Within r²SCAN, Ni2RuRh5 [I4/mmm] is found to have a C_abs/V of a small sphere in water (400–700 nm) of 7.9 μm²/μm³ and a C_abs/V of a small sphere in water (700–1350 nm) of 1.9 μm²/μm³.

Hf2Ru3Sn [P4/mmm, #123] was studied in r²SCAN, where its C_abs/V of a small sphere in water (400–700 nm) equals 8.4 μm²/μm³ and its C_abs/V of a small sphere in water (700–1350 nm) equals 3.5 μm²/μm³.

Within r²SCAN, La4MgZn5 [P4/mmm, #123] is found to have a C_abs/V of a small sphere in water (400–700 nm) of 19 μm²/μm³ and a C_abs/V of a small sphere in water (700–1350 nm) of 4.0 μm²/μm³.

Within r2SCAN+rVV10, INiTh [C2/m, #12] is found to have a C_abs/V of a small sphere in water (400–700 nm) of 12 μm²/μm³ and a C_abs/V of a small sphere in water (700–1350 nm) of 8.1 μm²/μm³.

Within r²SCAN, B2Ca2InIr5 [P4/mbm, #127] is found to have a C_abs/V of a small sphere in water (400–700 nm) of 15 μm²/μm³ and a C_abs/V of a small sphere in water (700–1350 nm) of 7.7 μm²/μm³.

CaHfIr2Ta [I-4m2, #119] was studied in r²SCAN, where its C_abs/V of a small sphere in water (400–700 nm) equals 15 μm²/μm³ and its C_abs/V of a small sphere in water (700–1350 nm) equals 7.7 μm²/μm³.

Within r²SCAN, HfNi2Sb2Sc [I-42d, #122] is found to have a C_abs/V of a small sphere in water (400–700 nm) of 8.1 μm²/μm³ and a C_abs/V of a small sphere in water (700–1350 nm) of 2.8 μm²/μm³.

Within r²SCAN, Au5CuSc6 [Cmmm, #65] is found to have a C_abs/V of a small sphere in water (400–700 nm) of 26 μm²/μm³ and a C_abs/V of a small sphere in water (700–1350 nm) of 9.0 μm²/μm³.